crystal; space group; case; method; result
In3Ga5P2As6; R3m, #160; +3.6% shear strain between [1-100] and [0001]; DFT-HSE06; calculated band gap 0.6 eV
Ta2V2Si4Sb3P; I4mm, #107; -; DFT-r2SCAN; "crystallographic density Dx 8.126 g cm⁻³; average nearest-neighbor distance 2.619 Å; a-axis length 5.010 Å; lattice parameter c 15.83 Å; average distance d_avg from Sb to the 4 nearest atoms 2.771 Å; average distance d_avg from P to the 4 nearest atoms 2.683 Å"